| Compound | Space group | Method | Real part of the dielectric constant at a wavelength of 633 nm | Imaginary part of the dielectric constant at a wavelength of 633 nm |
|---|---|---|---|---|
| MnCo<sub>2</sub>GaC | P4/mmm | DFT-r2SCAN | 7.3 | 19 |
| Ba<sub>2</sub>Cu<sub>2</sub>Al | Immm | DFT-r2SCAN | -4.2 | 13 |